Computed values

Compound  Symmetry  Case  Functional  Result
Al4Ni3Ru  P4/mmm  -  HISS  lowest optical phonon at the zone centre (negative if imaginary) 110.3 cm⁻¹
AlGaP2  P3m1  +2.4% shear deformation between [1-100] and [0001]  PBEsol  energy relative to the unstrained cell 1.409 meV/atom; shear stress 0.929 GPa
NiO3Zr  R-3  -  PBEsol  formation energy -2.22 eV/atom
BrFOPb2  Cmme  -  HSE06  highest zone-centre vibration of the computed cell 441.1 cm⁻¹